the gas-phase reaction SiI(CH3)3 → Si(CH3)3 + I / a collision-limit estimate on PBE0-D3(BJ) with Lindemann falloff (remark: not checked against measurements) / log₁₀ k_ub (s⁻¹), upper bound at T = 300 °C and p(N2) = 100 Pa: -13.5
gas-phase reaction Hf(N(CH3)2)4 → Hf(N(CH3)2)3(CH3N) + CH3 / a collision-limit estimate on ωB97M(2)//PBE0-D3(BJ) with Lindemann falloff (remark: not checked against measurements) / log₁₀ k_ub (s⁻¹), upper bound at T = 300 °C and p(N2) = 100 Pa: -12.9
gas-phase reaction Hhfac → hfac + H, Hhfac: hexafluoroacetylacetone (enol), hfac: hexafluoroacetylacetonate / a collision-limit estimate on ωB97M-V//PBE0-D3(BJ) with Lindemann falloff (remark: not checked against measurements) / log₁₀ k_ub (s⁻¹), upper bound at T = 300 °C and p(N2) = 100 Pa: -20.4
gas-phase reaction Ir(Me-amd)(CO)2 → Ir(CO)2 + Me-amd, Me-amd: N,N'-dimethylacetamidinate / a collision-limit estimate on ωB97M-V//PBE0-D3(BJ) with Lindemann falloff (remark: not checked against measurements; unsure, as CCSD(T) disagrees; spin-orbit coupling is treated only roughly) / log₁₀ k_ub (s⁻¹), upper bound at T = 300 °C and p(N2) = 100 Pa: -17.2
gas-phase reaction AlI → Al + I / a collision-limit estimate on r2SCAN-D4//PBE0-D3(BJ) with Lindemann falloff (remark: not checked against measurements) / log₁₀ k_ub (s⁻¹), upper bound at T = 300 °C and p(N2) = 100 Pa: -24.9
the gas-phase reaction Al(CH3CH(CH3)O)(CH3)2 → Al(CH3CHO)(CH3)2 + CH3 / a collision-limit estimate on ωB97M(2)//PBE0-D3(BJ) with Lindemann falloff (remark: not checked against measurements) / log₁₀ k_ub (s⁻¹), upper bound at T = 300 °C and p(N2) = 100 Pa: -13.4
the gas-phase reaction Zr(CH3O)(MeCp)2(CH3) → Zr(CH3O)(MeCp)(CH3) + MeCp / a collision-limit estimate on PBE0-D3(BJ) with Lindemann falloff (remark: not checked against measurements) / log₁₀ k_ub (s⁻¹), upper bound at T = 300 °C and p(N2) = 100 Pa: -11.8
the gas-phase reaction Al(N(CH3)2)2(dmap) → Al(N(CH3)2)2 + dmap, dmap: 1-dimethylamino-2-propoxide / a collision-limit estimate on CCSD(T)//PBE0-D3(BJ) with Lindemann falloff (remark: not checked against measurements) / log₁₀ k_ub (s⁻¹), upper bound at T = 300 °C and p(N2) = 100 Pa: -31.3
gas-phase reaction Al(N(CH3)2)2(dmap) → Al(CH3NCH2CH(CH3)O)(N(CH3)2)2 + CH3, dmap: 1-dimethylamino-2-propoxide / a collision-limit estimate on ωB97M-V//PBE0-D3(BJ) with Lindemann falloff (remark: not checked against measurements) / log₁₀ k_ub (s⁻¹), upper bound at T = 300 °C and p(N2) = 100 Pa: -10.3
gas-phase reaction MoCl5 → MoCl4 + Cl / a collision-limit estimate on ωB97M-V//PBE0-D3(BJ) with Lindemann falloff (remark: not checked against measurements) / log₁₀ k_ub (s⁻¹), upper bound at T = 300 °C and p(N2) = 100 Pa: 0.4
gas-phase reaction SiF3CH3 → CH3 + SiF3 / a collision-limit estimate on r2SCAN-D4//PBE0-D3(BJ) with Lindemann falloff (remark: not checked against measurements) / log₁₀ k_ub (s⁻¹), upper bound at T = 300 °C and p(N2) = 100 Pa: -17.8
gas-phase reaction Ni(tmeda)Cl2 → NiCl2 + tmeda, tmeda: tetramethylethylenediamine / a collision-limit estimate on ωB97M(2)//PBE0-D3(BJ) with Lindemann falloff (remark: not checked against measurements) / log₁₀ k_ub (s⁻¹), upper bound at T = 300 °C and p(N2) = 100 Pa: -3.0